Simulation summary

PBEsol ΔSCF on r2SCAN+rVV10 geometries gives a surface Al atom (bonded to 3 N and F; 1.8 Å below the adsorbate-free surface's top heavy atom) beside intact adsorbed InMe3 on AlN(0001) surface with three F atoms per four surface Al atoms (adsorbate coverage of 1.00 per nm²) (remark: its lab check passed, but had no case like this; the slab has an unscreened polarization field; partly dissociated, with a bond stretched by over 18%; the slab's own field lowers the top's lines by roughly 0.55 eV against the substrate's; its calibration, in a metal, may not carry over; at best metastable, as a reacted form is lower; a bond of the surface opens) an Al 2p3/2 core ionization energy (relative to the vacuum level of the surface with no adsorbate, calibrated using one experimental peak) of 80.71 eV. HSE06 ΔSCF on r2SCAN+rVV10 geometries predicts that a surface Al atom (bonded to 4 O; 2.4 Å below the adsorbate-free surface's top heavy atom) beside reacted ZnEt2 (split into C2H5Zn (on O) and C2H5 (on Al)) on bare a-Al₂O₃ surface (adsorbate coverage of 0.90 per nm²) (remark: its lab check passed, but had no case like this; one small patch, and a learned potential made the glass; its calibration, in a metal, may not carry over; other products may be lower) has an Al 2p3/2 core ionization energy (relative to the vacuum level of the surface with no adsorbate, calibrated using one experimental peak) of 80.36 eV. PBEsol ΔSCF on r2SCAN+rVV10 geometries gives a surface Al atom (bonded to 9 Al, and to O of the adsorbate; level with the adsorbate-free surface's top heavy atom) beside reacted W(CO)6 (split into C6O5W (on Al) and O (on Al)) on pristine Al(111) (adsorbate coverage of 0.91 per nm²) (remark: its lab check passed, but had no case like this; other products may be lower) an EB(Al 2p3/2) (EF = 0, calibrated to one experimental line) of 73.08 eV and a binding energy offset of the aluminum 2p3/2 photoemission peak from the substrate's own peak of 0.44 eV.